| Crystal | Symmetry | Functional | Computed band gap [eV] |
|---|---|---|---|
| Hf2FeCo | Fm-3m, #225 | r²SCAN | 0.00 |